DFT results

tetragonal NiPtCo(100) in P4/nmm, tetragonal, film thickness 5.3 Å / PET-OMat-S (machine-learned potential) / E_surf 2.00 J m⁻²
MgZnO2 in C2/m, (010) surface, 7.5 Å film / r²SCAN+D3(BJ) / E_surf 2.38 J m⁻²
WP in P-6m2, (11-20) surface, 9.6 Å film / DFT (LDA) (remark: doubtful: it includes the strain energy of another functional's geometry) / E_surf 2.82 J m⁻²
monoclinic Al5Ga(100) in C2/m, monoclinic, film thickness 12.0 Å / PET-OMAD-S (machine-learned potential) / E_surf 1.06 J m⁻²
chalcopyrite InAgSe2(110) in I-42d, tetragonal, film thickness 6.4 Å / DFT-r2SCAN / E_surf 0.35 J m⁻²
orthorhombic CoRh(010) in Amm2, orthorhombic, film thickness 7.4 Å / MACE-MPA-0 (machine-learned potential) / E_surf 2.27 J m⁻²
orthorhombic SnCu3(100) in Pmmn, orthorhombic, film thickness 4.3 Å / DFT-PBE / E_surf 0.86 J m⁻²
orthorhombic MoW2Si6(001) in C222, orthorhombic, film thickness 6.6 Å / DFT-PBEsol / E_surf 2.34 J m⁻²
trigonal Mg3SSeTe(11-20) in P3m1, trigonal, film thickness 8.6 Å / DFT (LDA) (remark: doubtful: it includes the strain energy of another functional's geometry) / E_surf 0.47 J m⁻²
orthorhombic TiSi(100) in Cmmm, orthorhombic, film thickness 7.3 Å / DFT-r2SCAN (remark: doubtful: it includes the strain energy of another functional's geometry) / E_surf 1.67 J m⁻²
wurtzite AlN(10-10) in P63mc, hexagonal, film thickness 16.2 Å / revTPSS (remark: doubtful: it includes the strain energy of another functional's geometry) / E_surf 2.33 J m⁻²
orthorhombic Ta2HfGe2Si4(001) in C222, orthorhombic, film thickness 13.4 Å / optB86b-vdW (remark: doubtful: it includes the strain energy of another functional's geometry) / E_surf 2.73 J m⁻²